DFT results

Task: estimate the r²SCAN ΔSCF on r²SCAN+rVV10 geometries result for a surface W atom (bonded to 10 W, and to 2 O and Mo of the adsorbate; 0.1 Å above the adsorbate-free surface's top heavy atom) beside intact adsorbed MoO2Cl2 on bare W(110) slab (θ = 0.88 nm⁻²) (remark: its lab check passed, but had no case like this; partly dissociated, with a bond stretched by over 18%; at best metastable, as a reacted form is lower).
Answer: BE(W 4f7/2) relative to the Fermi edge with single-line experimental calibration 31.62 eV, ΔE_B(W 4f7/2) relative to the substrate line 0.23 eV, initial-state contribution to the substrate-referenced tungsten 4f7/2 binding-energy shift 0.38 eV and final-state contribution to the W 4f7/2 core-level shift relative to the substrate peak -0.15 eV